Computed values

rhombohedral B2NP (#160) was studied in PET-MAD-S 1.6 (machine-learned potential), where its shear modulus (VRH average) equals 162.0 GPa, its Young's modulus (Voigt–Reuss–Hill average) equals 391.6 GPa, its C11 equals 381.9 GPa, its C12 equals 130.8 GPa, its C13 equals 99.09 GPa and its C33 equals 628.4 GPa.

Within r²SCAN+rVV10, rock-salt YS (Fm-3m) is found to have a N(E) within ~0.2 eV of E_F of 0.445 states/eV per atom and a Fermi velocity averaged over the Fermi surface of 8.948 10⁵ m/s.

A (001)-oriented surface of FeB-type lanthanum monosilicide (thickness t = 11.9 Å) was studied in PBE+D3, where its work function equals 3.12 eV.

Within GGA-PBEsol, a (001)-oriented surface of cristobalite-type germania (#92) (thickness t = 9.0 Å) is found to have an electron affinity χ of 6.04 eV.